Crystal & Case & Method & Remark & Result \\
\hline
clean AlN(10$\bar{1}$0) surface & surface N atom (bonded to 2 Al, and to W of the adsorbate; 0.2 Å above the adsorbate-free surface's top heavy atom; one of 2 alike) beside reacted WF6 (split into F4W (on Al and N) and 2 × F (on Al)), coverage 1.08 per nm² & HSE06 ΔSCF on r²SCAN+rVV10 geometries & its lab check passed, but had no case like this; other products may be lower & N 1s BE (vs. E$_{vac}$ of the adsorbate-free surface, one-point calibration to experiment) 401.96 eV; N 1s BE shift from the substrate signal 0.84 eV \\
Ru(0001) surface with a 1/4 ML p(2×2) oxygen adlayer in hcp hollow sites & N atom (in C2H6N; bonded to 2 C, and to 2 Ru of the surface) of the adsorbed product of the step SiMe3(NMe2) → SiMe3* + NMe2*, coverage 0.99 per nm² & r²SCAN ΔSCF on r²SCAN+rVV10 geometries & its lab check passed, but had no case like this; the product may have lower forms & N 1s core-level binding energy relative to E$_{F}$ (calibrated against one experimental peak) 398.38 eV \\
a-SiO$_{2}$ functionalized with OH at 4.1 groups/nm² & N atom (in C7H20NSi, which has no bond to the surface; bonded to H, 2 C and Si; donating an H bond to O) of reacted SiMe3(NEt2) (turned into C7H20NSi (with H from the slab, with no bond to the surface)), coverage 0.69 per nm² & r²SCAN ΔSCF on r²SCAN+rVV10 geometries & its lab check passed, but had no case like this; one small patch, and a learned potential made the glass; the surface is metastable, as it has a lower form; other products may be lower & N 1s BE (vs. E$_{vac}$ of the adsorbate-free surface, one-point calibration to experiment) 405.91 eV \\
bare Rh(111) slab & N atom (in C2H6N; bonded to 2 C, and to 2 Rh of the surface) of reacted Ta(NMe2)5 (split into C8H24N4Ta (on Rh) and C2H6N (on Rh)), coverage 1.01 per nm² & PBEsol ΔSCF on r²SCAN+rVV10 geometries & its lab check passed, but had no case like this; other products may be lower & N 1s core-level binding energy relative to E$_{F}$ (calibrated against one experimental peak) 398.69 eV \\
bare β-Si$_{3}$N$_{4}$ (0001) surface & surface N atom (bonded to 2 Si, and to Hf of the adsorbate; 0.2 Å below the adsorbate-free surface's top heavy atom; one of 3 alike) beside intact adsorbed Hf(NMe2)4, coverage 0.67 per nm² & r²SCAN ΔSCF on r²SCAN+rVV10 geometries & its lab check passed, but had no case like this; the surface is metastable, as it has a lower form; partly dissociated, with a bond stretched by over 18% & N 1s BE (vs. E$_{vac}$ of the adsorbate-free surface, one-point calibration to experiment) 401.99 eV; N 1s BE shift from the substrate signal -0.65 eV; initial-state contribution to the N 1s core-level shift relative to the substrate peak -0.37 eV; screening component of the substrate-referenced nitrogen 1s binding-energy shift -0.28 eV \\
monoclinic HfO$_{2}$($\bar{1}$11) fluorinated to 18.3 F atoms/nm² & N atom (bonded to 2 C and Si, and to Hf of the surface) of intact adsorbed SiMe3(NMe2), coverage 0.76 per nm² & r²SCAN ΔSCF on r²SCAN+rVV10 geometries & its lab check passed, but had no case like this; the surface is metastable, as it has a lower form; a bond of the surface opens & N 1s BE (vs. E$_{vac}$ of the adsorbate-free surface, one-point calibration to experiment) 406.63 eV \\
TiN(001)/monoclinic ZrO$_{2}$(010)/TiN(001) capacitor with excess oxygen (5.5 atoms/nm²) & N atom (bonded to 4 Ti at 1.98 to 2.18 Å; 2.2 Å from the defect's centre; in the electrode's outer plane) at a Ti vacancy (in the electrode's outer plane) in a stack & r²SCAN ΔSCF & atoms' shifts narrowly missed their lab check; one small model of the interface; includes a wider rearrangement of the stack; atoms move off their sites & N 1s core-level binding energy referenced to E$_{F}$ and calibrated against one experimental peak 396.00 eV; N 1s core-electron binding energy (CEBE) minus its mean inside the electrode without the defect -1.18 eV \\
a-Al$_{2}$O$_{3}$ functionalized with OH at 7.2 groups/nm² & N atom (bonded to 2 C and Si, and to Al of the surface) of intact adsorbed SiH(NMe2)3, coverage 0.90 per nm² & r²SCAN ΔSCF on r²SCAN+rVV10 geometries & its lab check passed, but had no case like this; one small patch, and a learned potential made the glass; the surface is metastable, as it has a lower form & N 1s BE (vs. E$_{vac}$ of the adsorbate-free surface, one-point calibration to experiment) 404.98 eV \\
gaseous di-sec-butylamine (HNsBu2) & N atom (bonded to H and 2 C), isolated molecule & HSE06 ΔSCF on r²SCAN+rVV10 geometries & - & E$_{B}$(N 1s) (E$_{vac}$ = 0, calibrated to one experimental line) 404.00 eV; XPS chemical shift of N 1s vs. N bonded to 3 H in NH$_{3}$(g) -1.52 eV \\
clean Si(100)-p(2×2) with buckled dimers & N atom (bonded to H, N and C) of intact adsorbed benzotriazole, coverage 0.85 per nm² & PBEsol ΔSCF on r²SCAN+rVV10 geometries & its lab check passed, but had no case like this; less sure, as electrons probably drifted into a level that the hole pulls down & N 1s BE (vs. E$_{vac}$ of the adsorbate-free surface, one-point calibration to experiment) 406.89 eV \\
bare TiN(100) & N atom (in C9H17HfN2; bonded to 2 C and Hf, and to Ti of the surface; one of 2 alike) of the adsorbed product of the step HfCp(NMe2)3 → Hf(C5H5)(NMe2)2* + NMe2*, coverage 0.86 per nm² & r²SCAN ΔSCF on r²SCAN+rVV10 geometries & its lab check passed, but had no case like this; the program warned about the relaxation's electronic state; the product may have lower forms; the hole is probably overscreened in this small cell & N 1s core-level binding energy relative to E$_{F}$ (calibrated against one experimental peak) 399.24 eV; N 1s BE shift from the substrate signal 2.02 eV; screening component of the substrate-referenced nitrogen 1s binding-energy shift 1.08 eV \\
TaN(001)/a-HfO$_{2}$/TaN(001) MIM structure & N atom (bonded to 5 Ta at 2.20 to 2.24 Å; in the electrode's outer plane) in a stack & LAK ΔSCF on r²SCAN geometries & atoms' shifts narrowly missed their lab check; one small model of the interface & N 1s core-level binding energy referenced to E$_{F}$ and calibrated against one experimental peak 397.32 eV; relative N 1s binding energy (mean line inside the electrode set to zero) -0.51 eV \\
hydroxylated monoclinic ZrO2(-111), with 4.5 bridging OH per nm² & N atom (in C6H18HfN3; bonded to 2 C and Hf, and to Zr of the surface; one of 2 alike) of the adsorbed product of the step O-H* + Hf(NMe2)4 → O-Hf(NMe2)3* + HNMe2, coverage 0.75 per nm² & r²SCAN ΔSCF on r²SCAN+rVV10 geometries & its lab check passed, but had no case like this; the product may have lower forms & N 1s BE (vs. E$_{vac}$ of the adsorbate-free surface, one-point calibration to experiment) 402.66 eV \\
bare Ir(111) slab & N atom (in C4H10NSi; bonded to 2 C and Si) of reacted SiH3(NEt2) (split into C4H10NSi (on Ir) and 3 × H (on Ir)), coverage 0.98 per nm² & PBEsol ΔSCF on r²SCAN+rVV10 geometries & its lab check passed, but had no case like this; other products may be lower & N 1s core-level binding energy relative to E$_{F}$ (calibrated against one experimental peak) 398.32 eV \\
TiN(001)/a-HfO$_{2}$/TiN(001) MIM structure & N atom (bonded to 6 Ti at 2.09 to 2.15 Å; 3.0 Å from the defect's centre; 2.1 Å into the electrode from the electrode's outer plane) at an N vacancy (4.2 Å into the electrode from the electrode's outer plane) in a stack & PBEsol ΔSCF on r²SCAN geometries & atoms' shifts narrowly missed their lab check; one small model of the interface; the stack has a lower, rebuilt form & N 1s core-level binding energy referenced to E$_{F}$ and calibrated against one experimental peak 397.51 eV; N 1s core-electron binding energy (CEBE) minus its mean inside the electrode without the defect 0.15 eV; N 1s binding energy shift due to initial-state effects, relative to the line averaged over the electrode interior before the defect is introduced 0.09 eV; contribution of final-state effects to the nitrogen 1s XPS shift from the mean peak position inside the electrode of the defect-free system 0.06 eV \\
gaseous N,N'-di-tert-butylacetamidine (HtBu-amd) & N atom (bonded to H and 2 C), isolated molecule & r²SCAN ΔSCF on r²SCAN+rVV10 geometries & - & E$_{B}$(N 1s) (E$_{vac}$ = 0, calibrated to one experimental line) 404.53 eV; XPS chemical shift of N 1s vs. N bonded to 3 H in NH$_{3}$(g) -0.99 eV; initial-state N 1s chemical shift referenced to N bonded to 3 H atoms in the free NH$_{3}$ molecule 0.78 eV; final-state contribution to the N 1s core-level shift relative to N bonded to 3 H in gas-phase NH$_{3}$ -1.77 eV \\
bare Mo(110) slab & N atom (in NH2; bonded to 2 H, and to 2 Mo of the surface) of the adsorbed product of the step NH3 → NH2* + H* (NH3 dissociates at a bond to H), coverage 0.89 per nm² & r²SCAN ΔSCF on r²SCAN+rVV10 geometries & the product may have lower forms & N 1s core-level binding energy relative to E$_{F}$ (calibrated against one experimental peak) 398.01 eV \\
clean C54-TiSi$_{2}$(001) slab & N atom (in C2H6NSn; bonded to 2 C and Sn) of reacted Sn(NMe2)4 (split into C2H6NSn (on Si and Ti), 2 × C2H6N (on Ti) and C2H6N (on Si)), coverage 0.64 per nm² & PBEsol ΔSCF on r²SCAN+rVV10 geometries & its lab check passed, but had no case like this; the thin slab distorts; the surface is metastable, as it has a lower form; other products may be lower & N 1s core-level binding energy relative to E$_{F}$ (calibrated against one experimental peak) 397.95 eV \\
H-terminated Si$_{0.5}$Ge$_{0.5}$(100)-(2×1) (one H per dimer atom) & N atom (in C6H18HfN3; bonded to 2 C and Hf; one of 3 alike) of the adsorbed product of the step Si-H* + Hf(NMe2)4 → Si-Hf(NMe2)3* + HNMe2, coverage 0.82 per nm² & HSE06 ΔSCF on r²SCAN+rVV10 geometries & its lab check passed, but had no case like this; one random arrangement of the alloy; the product may have lower forms & N 1s BE (vs. E$_{vac}$ of the adsorbate-free surface, one-point calibration to experiment) 402.86 eV \\
gaseous N,N'-dimethylacetamidine (HMe-amd) & N atom (bonded to 2 C), isolated molecule & HSE06 ΔSCF on r²SCAN+rVV10 geometries & - & E$_{B}$(N 1s) (E$_{vac}$ = 0, calibrated to one experimental line) 403.14 eV; XPS chemical shift of N 1s vs. N bonded to 3 H in NH$_{3}$(g) -2.38 eV \\
bare amorphous InGaZnO4 & N atom (in C6H18N3Ti; bonded to 2 C and Ti, and to Zn of the surface; one of 2 alike) of reacted Ti(NMe2)4 (split into C6H18N3Ti (on O and Zn) and C2H6N (on Ga)), coverage 0.86 per nm² & PBEsol ΔSCF on r²SCAN+rVV10 geometries & its lab check passed, but had no case like this; one small patch, and a learned potential made the glass; other products may be lower & N 1s BE (vs. E$_{vac}$ of the adsorbate-free surface, one-point calibration to experiment) 404.74 eV \\
bare Cu(111) & N atom (bonded to N and C, and to Cu of the surface) of intact adsorbed benzotriazole, coverage 1.14 per nm² & r²SCAN ΔSCF on r²SCAN+rVV10 geometries & its lab check passed, but had no case like this & N 1s core-level binding energy relative to E$_{F}$ (calibrated against one experimental peak) 399.43 eV \\
gaseous ethylamine (EtNH2) & N atom (bonded to 2 H and C), isolated molecule & r²SCAN ΔSCF on r²SCAN+rVV10 geometries & - & E$_{B}$(N 1s) (E$_{vac}$ = 0, calibrated to one experimental line) 404.86 eV; XPS chemical shift of N 1s vs. N bonded to 3 H in NH$_{3}$(g) -0.66 eV; initial-state N 1s chemical shift referenced to N bonded to 3 H atoms in the free NH$_{3}$ molecule -0.01 eV; final-state contribution to the N 1s core-level shift relative to N bonded to 3 H in gas-phase NH$_{3}$ -0.65 eV \\
OH/H-terminated GaN(10$\bar{1}$0) (one OH on each top-layer Ga, one H on each top-layer N) & surface N atom (bonded to H and 3 Ga; donating an H bond to O; 1.7 Å below the surface's top heavy atom; one of 6 alike) & r²SCAN ΔSCF on r²SCAN+rVV10 geometries & its lab check passed, but had no case like this & E$_{B}$(N 1s) (E$_{vac}$ = 0, calibrated to one experimental line) 403.08 eV; N 1s BE shift from the substrate signal 0.91 eV; initial-state contribution to the N 1s core-level shift relative to the substrate peak 0.24 eV; screening component of the substrate-referenced nitrogen 1s binding-energy shift 0.67 eV \\